At the DFT-PBEsol level, a neutral O vacancy (site 4 of 8) in Ga2Al2GeO8 (Cm) (26-atom cell) shows a computed widest gap near the Fermi level of 2.867 eV and a computed gap between filled and empty levels of 2.867 eV.